Compound, Symmetry, Theory, Remark, "Energy of mixing ΔE_mix (reference states: YRe2SiC and YRe2GeC, both in space group Cmcm) [meV per atom]"
C2GeRe4SiY2, #38, optB88-vdW, doubtful: it includes the strain energy of another functional's geometry, -1.364